Computed values

- Fe2OS (P-6m2), at 10 GPa: AM05 net magnetization 0.69 μ_B/atom
- monoclinic MnI₂ (C2/m, monoclinic), -1.6% strain applied along the [010] axis: rev-vdW-DF2 net magnetization 0.00 μ_B/atom
- CrWN2 (P-62m): GGA-PBE net magnetization 0.40 μ_B/atom
- orthorhombic VNb₂N₃ (Immm, orthorhombic): revPBE net magnetization 0.20 μ_B/atom